## a-InGaZnO₄ cooled at a rate of 3 × 10¹² K/s, Zn atom (neighbours O at 1.92, 2.10 and 2.11 Å; H at 1.58 Å; nearest metal Ga at 2.94 Å; 1.58 Å from the defect) at an O vacancy holding one H (charge -1; as H on metal; the missing O was bonded to 1 Ga and 3 Zn; nearest metals Zn at 2.0 Å, Ga at 2.0 Å, In at 2.1 Å, Zn at 2.8 Å and Ga at 2.9 Å)
HSE06 ΔSCF on r²SCAN geometries results
remark: not checked against measurements; a learned potential made the glass; metals trap two of the electrons, and in HSE06 such forms are almost never as stable as charge +1; without the cell's charged background, about 0.2 eV higher per unit of positive charge
core-level Zn 2p binding-energy shift (relative to its element's mean in the defect-free film): 0.18 eV

## amorphous In-Ga-Zn oxide (In:Ga:Zn = 5:1:6), Zn atom (neighbours O at 1.94, 1.95, 1.97 and 2.23 Å; nearest metal Zn at 3.03 Å; 2.9 Å from the defect) at interstitial H (charge +1; as a hydroxyl; nearest metals Zn at 2.6 Å, Zn at 2.6 Å, In at 2.6 Å, Zn at 2.8 Å and Zn at 2.8 Å)
LAK ΔSCF on r²SCAN geometries results
remark: not checked against measurements; a learned potential made the glass; includes a lasting rearrangement of the glass; without the cell's charged background, about 0.2 eV higher per unit of positive charge
core-level Zn 2p binding-energy shift (relative to its element's mean in the defect-free film): 0.15 eV